Crystal & Space group & Case & Method & Remark & Surface energy [J/m²] \\
\hline
Rb3AuPb4 intermetallic & Pmmn & (100)-oriented surface & r2SCAN meta-GGA & - & 0.24 \\
Cd5TeSe4 & P3m1 & (10-10) surface & r²SCAN+rVV10 & - & 0.39 \\
YIn2Sn intermetallic & P4/mmm & (110)-oriented surface & r²SCAN+rVV10 & - & 0.89 \\
LiNO3(10-14) surface & R-3c & - & r2SCAN meta-GGA & - & 0.21 \\
GaSnO3 (gallium tin oxide) & P-31m & (11-23)-oriented surface & DFT (PBEsol) & - & 0.83 \\
ordered Hg0.75Cd0.25S(102) surface & I-42m & - & r²SCAN+rVV10 & - & 0.42 \\
Mn8Ge (manganese germanide) & Fmmm & (113)-oriented surface & r2SCAN meta-GGA & - & 1.59 \\
HgAsP(101) surface & I2_12_12_1 & - & r2SCAN meta-GGA & - & 0.55 \\
Hf7ZrO16 & P1 & (10-1) surface & r2SCAN meta-GGA & - & 1.45 \\
NbV2C (niobium vanadium carbide) & Cmcm & (041)-oriented surface & r2SCAN meta-GGA & - & 2.92 \\
Y4Al4O11 (yttrium aluminum oxide) & P1 & (112)-oriented surface & r2SCAN meta-GGA & - & 1.56 \\
CsCoAlF6 & Imma & (011) surface & r2SCAN meta-GGA & - & 0.56 \\
Sr2IrNbO6 & C2/m & (31-2) surface & r2SCAN meta-GGA & - & 1.59 \\
ordered W0.25Mo0.75(111) surface & Fm-3m & - & r2SCAN meta-GGA & - & 3.33 \\
POClF2(301) surface & Pnma & - & r²SCAN+rVV10 & - & 0.15 \\
ZrIr intermetallic & Cmcm & (131)-oriented surface & r2SCAN meta-GGA & - & 1.81 \\
Na3PdIn3O8 (sodium palladium indium oxide) & R-3m & (01-12)-oriented surface & r2SCAN meta-GGA & - & 0.91 \\
Sc4Zr3O12 & P-1 & (10-1) surface & r2SCAN meta-GGA & - & 1.16 \\
TiMoN2 (titanium molybdenum nitride) & P4/mmm & (110)-oriented surface & r2SCAN meta-GGA & - & 1.13 \\
Ni2In-type Co2Ge(0001) surface & - & - & r2SCAN meta-GGA & perhaps lowered by a distortion & 1.24 \\
nickelskutterudite (NiAs3) & - & (310)-oriented surface, no spin & r2SCAN meta-GGA & - & 0.69 \\
Lu6Ni2Sn intermetallic & Immm & (101)-oriented surface, no spin & DFT (PBEsol) & - & 1.29 \\
PbMgGa2N4 & I-42m & (102) surface & r2SCAN meta-GGA & - & 1.67 \\
Hf2CoAs (hafnium cobalt arsenide) & P2_1/m & (20-1)-oriented surface & r2SCAN meta-GGA & - & 1.76 \\